Calculated properties

formula & method & remark & result \\
\hline
tetragonal Zr$_{3}$GeO$_{8}$(001)/monoclinic InTaO$_{4}$(010) interface & r2SCAN+rVV10 & - & work of separation 2.34 J/m²; shortest distance across 2.17 Å; interface dipole 0.88 eV \\
tetragonal Sr$_{2}$Nb$_{5}$O$_{9}$(001)/hexagonal Si$_{3}$N$_{4}$(10$\bar{1}$0) interface & r2SCAN+rVV10 & this method failed a lab check: work of separation & work of separation 1.98 J/m² \\
scheelite-type HfGeO$_{4}$(001)–Pd(001) interface & r2SCAN+rVV10 & this method failed a lab check: a work of adhesion's change between two substrates & work of separation 1.08 J/m²; work of adhesion (at most twice the metal's surface energy) 1.08 J/m²; contact angle 119 degrees \\
orthorhombic Ba$_{2}$ZnSb$_{2}$(010)/monoclinic La$_{2}$SiO$_{5}$(100) interface & r2SCAN+rVV10 & - & work of separation 1.17 J/m²; shortest distance across 2.73 Å; interface dipole 1.19 eV \\
P63/mmc Dy(10-10) on I41md NbP(103) & r2SCAN+rVV10 & - & work of separation 3.20 J/m²; shortest distance across 2.69 Å; contact potential -1.51 eV \\
P4/mmm TiAl(110) on I-42d CuPN2(101) & r2SCAN+rVV10 & this method failed a lab check: work of separation & work of separation 3.42 J/m² \\
Re(0001) on Ta2C(0001) (anti-CdI2 structure) & r2SCAN+rVV10 & - & work of separation 5.76 J/m²; work of adhesion (at most twice the metal's surface energy) 5.76 J/m²; contact angle 37 degrees; spacing 2.37 Å \\
cubic Lu$_{2}$Ti$_{2}$O$_{7}$(110)/cubic CdS(110) interface & r2SCAN+rVV10 & - & work of separation 0.55 J/m²; shortest distance across 2.17 Å; interface dipole -0.64 eV \\
tetragonal In(101)/orthorhombic GeS(100) interface & r2SCAN+rVV10 & this method failed a lab check: work of separation & work of separation 0.52 J/m² \\
β-YF3-type YF$_{3}$(010)–Pd(001) interface & r2SCAN+rVV10 & this method failed a lab check: a work of adhesion's change between two substrates & work of separation 0.52 J/m²; work of adhesion (at most twice the metal's surface energy) 0.52 J/m²; contact angle 139 degrees \\
P4/mmm MnPd(001) on Fm-3m YSb(100) & r2SCAN+rVV10 & - & work of separation 2.15 J/m²; shortest distance across 2.73 Å; contact potential 0.52 eV \\
tetragonal Ba$_{2}$CaWO$_{6}$(101)/trigonal TiS$_{2}$(0001) interface & r2SCAN+rVV10 & - & work of separation 0.59 J/m²; shortest distance across 2.88 Å; interface dipole -2.50 eV \\
Ca-terminated orthorhombic perovskite-type CaZrO$_{3}$(010)–Cu(001) interface & r2SCAN+rVV10 & this method failed a lab check: a work of adhesion's change between two substrates & work of separation 1.09 J/m²; work of adhesion (at most twice the metal's surface energy) 1.09 J/m²; contact angle 118 degrees \\
tetragonal In(110)/orthorhombic YAlO$_{3}$(100) interface & r2SCAN+rVV10 & this method failed a lab check: work of separation & work of separation 0.74 J/m² \\
fluorite-type CoSi$_{2}$(111)–Na(110) interface & r2SCAN+rVV10 & - & work of separation 1.91 J/m²; work of adhesion (at most twice the metal's surface energy) 0.53 J/m²; contact angle 0 degrees; spacing 2.03 Å \\
cubic SrTiO$_{3}$(110)/monoclinic Ca$_{3}$WO$_{6}$(010) interface & r2SCAN+rVV10 & - & work of separation 2.56 J/m²; shortest distance across 1.85 Å; interface dipole 0.27 eV \\
rhombohedral RbErO$_{2}$(10$\bar{1}$4)/TiO$_{2}$(101) (I4$_{1}$/amd) interface & r2SCAN+rVV10 & - & work of separation 0.88 J/m²; shortest distance across 1.77 Å; interface dipole -2.08 eV \\
GeO$_{2}$(0001) (quartz type)–Pt(001) interface & r2SCAN+rVV10 & this method failed a lab check: a work of adhesion's change between two substrates & work of separation 0.47 J/m²; work of adhesion (at most twice the metal's surface energy) 0.47 J/m²; contact angle 144 degrees \\
orthorhombic SrY$_{2}$O$_{4}$(001)/cubic BaTe(100) interface & r2SCAN+rVV10 & - & work of separation 0.70 J/m²; shortest distance across 2.70 Å; interface dipole -0.52 eV \\
hexagonal ScB$_{2}$(0001)/cubic NiMnSb(111) interface & r2SCAN+rVV10 & - & work of separation 3.91 J/m²; shortest distance across 2.09 Å; contact potential 1.86 eV \\
R-3m Ge4As2Te7(0001) on R3m InSe(0001) & r2SCAN+rVV10 & - & work of separation 0.29 J/m²; shortest distance across 3.97 Å; interface dipole -0.14 eV \\
cubic ZrRh$_{3}$(111)/rhombohedral La$_{4}$Ti$_{3}$O$_{12}$(0001) interface & r2SCAN+rVV10 & this method failed a lab check: work of separation & work of separation 1.95 J/m² \\
tetragonal TiAlN$_{2}$(001) [rock salt (100)]/hexagonal NbSi$_{2}$(0001) interface & r2SCAN+rVV10 & - & work of separation 3.33 J/m²; shortest distance across 2.39 Å; contact potential -2.52 eV \\
TaN(10$\bar{1}$0) (P$\bar{6}$2m)/tetragonal Cu$_{2}$CdSnS$_{4}$(103) interface & r2SCAN+rVV10 & this method failed a lab check: work of separation & work of separation 2.62 J/m² \\
cubic FeNi$_{3}$(100)/cubic TaN(100) interface & r2SCAN+rVV10 & - & work of separation 3.19 J/m²; shortest distance across 2.18 Å; contact potential 1.66 eV \\
tetragonal AgGaSe$_{2}$(110)/tetragonal AgAlSe$_{2}$(110) interface, lattice match 2 & r2SCAN+rVV10 & - & work of separation 1.01 J/m²; shortest distance across 2.39 Å; interface dipole -0.06 eV \\
Al-terminated γ-LiAlO2-type LiAlO$_{2}$(101)–Cr(110) interface & r2SCAN+rVV10 & this method failed a lab check: a work of adhesion's change between two substrates & work of separation 1.95 J/m²; work of adhesion (at most twice the metal's surface energy) 1.95 J/m²; contact angle 112 degrees \\
hexagonal Zr(0001)/orthorhombic GeS(100) interface & r2SCAN+rVV10 & this method failed a lab check: work of separation & work of separation 2.91 J/m² \\
cubic SiGe(110)/tetragonal AlGaAs$_{2}$(100) [zincblende (110)] interface, lattice match 3 & r2SCAN+rVV10 & - & work of separation 1.65 J/m²; shortest distance across 2.40 Å; interface dipole 0.30 eV \\
tetragonal NbP(103)/monoclinic Al$_{2}$O$_{3}$(100) interface & r2SCAN+rVV10 & this method failed a lab check: work of separation & work of separation 0.38 J/m² \\
fluorite-type PbF$_{2}$(111)–Pd(001) interface & r2SCAN+rVV10 & this method failed a lab check: a work of adhesion's change between two substrates & work of separation 0.89 J/m²; work of adhesion (at most twice the metal's surface energy) 0.89 J/m²; contact angle 125 degrees \\
cubic TaRuSb(110)/tetragonal CuInTe$_{2}$(110) interface & r2SCAN+rVV10 & - & work of separation 2.08 J/m²; shortest distance across 2.57 Å; interface dipole -0.11 eV \\